Calculated properties

Crystal; Symmetry; Method; Remark; Result
TaHfSi (0 0 1); #139; the study of adsorption in BEEF-vdW (on RPBE's structures); -; spread of the adsorption energy of H over BEEF-vdW's ensemble 0.17 eV
VTeS; #160; r2SCAN+rVV10; the magnetic order is undecided; magnetic moment 0.33 μB per atom
GaV2N (10-10); #194; PET-MAD, on structures that it relaxed and DFT didn't; on (10−10), next to V; "barrier to splitting gaseous H2 by a learned potential, which relaxed the structures 0.158 eV; barrier to splitting adsorbed H2 by a learned potential, which relaxed the structures 0.35 eV; transition-state energy for splitting H2 by a learned potential, which relaxed the structures 0.16 eV"
NbZrO4F (1 0 0); #17; DFT-r2SCAN; -; surface energy 0.72 J/m²
MgSb2Te4; #166; an optimally tuned hybrid (PBE-based); -; "tuned share of exact exchange at short range 24.6 %; spread of the Wannier function that it's tuned on 4.90 Å²"
Sc5O2; #15; DFT-r2SCAN; -; formation energy -1.79 eV per atom
TiHf2Si2; #127; DFT-r2SCAN; -; bulk modulus 151 GPa
SnZrSc; #129; DFT-r2SCAN; -; formation energy -0.62 eV per atom
Ta11AlN12; #155; DFT-r2SCAN; the magnetic order is undecided; magnetic moment 0.05 μB per atom
SnMgAg2Te4; #121; DFT-r2SCAN; -; "shear modulus 13 GPa; Young's modulus 35 GPa"
Y6C2N; #12; r2SCAN+D4; -; "barrier to sliding 6.18 meV/Å²; barrier to sliding, at the harder gap if there are two 6.18 meV/Å²"
ZnCa2AsN (1 1 -2); #11; DFT-r2SCAN; -; surface energy 0.75 J/m²